[r2SCAN+D3(BJ)] In2Ga4TeS3Se2 (Cm): mean atomic volume = 25.7 Å3/atom
[DFT-PBEsol] AlZrTaO6 (P4_2nm): mean atomic volume = 11.1 Å3/atom
[DFT-PBEsol] MgZnTe2 (Pna21): mean atomic volume = 30.6 Å3/atom
[DFT (r2SCAN)] Sc10SbAs7Se2 (Pm): mean atomic volume = 21.0 Å3/atom
[PET-OMat-S (machine-learned potential)] TiCrN (P4/nmm): mean atomic volume = 10.5 Å3/atom
[PET-OMat-S (machine-learned potential)] IrPtPd4Ge8 (P-1): mean atomic volume = 17.4 Å3/atom
[DFT-PBEsol] TaTiNb16 (C2/m): mean atomic volume = 17.4 Å3/atom
[DFT (LDA)] CuPt-ordered GaP0.5As0.5: mean atomic volume = 21.2 Å3/atom
[rVV10] ZrSnSe4 (P21/m): mean atomic volume = 26.9 Å3/atom
[DFT-PBEsol] ordered Sc3Te0.5Se0.5 (Amm2): mean atomic volume = 21.6 Å3/atom
[DFT-PBEsol] CsRb3Ba4As2Sb2 (I4mm): mean atomic volume = 45.7 Å3/atom
[SCAN+rVV10] Al6P2As3Sb (Pmm2): mean atomic volume = 22.8 Å3/atom